Calculated properties

NbW4Mo5 (space group P4/mmm), +2% uniaxial strain along [001], other dimensions held by r2SCAN meta-GGA → average nearest-neighbor distance 2.757 Å, d_min(W–first shell) 2.746 Å, d_max from W to its first coordination shell 2.769 Å
Sc₉Al₃O₂ (space group P3̄m1), uniaxially strained by -3.6% along [112̄0] by r2SCAN meta-GGA → strain energy per atom 11.65 meV atom⁻¹, uniaxial normal stress (compression negative) -5.828 GPa
LaNiRuSi2 (space group P4/nmm) by r²SCAN-L → N(E) within ~0.2 eV of EF 0.525 states/eV per atom
Re₃Ir (space group Pm3̄m), +2% biaxial strain in (001), no Poisson relaxation by DFT-LDA → calculated bandgap 0.00 eV
BaSr₄Ca (space group Amm2) by DFT (PBEsol) → E_f 0.01 eV per atom
ordered Hg₀.₄Zn₀.₆Se₀.₄S₀.₂Te₀.₄ (space group P1), Cm ordering, 46% unlike pairs by SevenNet-l3i5 (machine-learned potential) → mean atomic volume 27.8 Å3/atom
Tl2Al2Se3Te (space group Pm) by DSH → calculated bandgap 1.36 eV
W2MnPtNi2 (space group P4mm), +1.6% biaxial strain in the (100) plane, other dimensions held by DFT (PBEsol) → magnetization M 0.00 μB per atom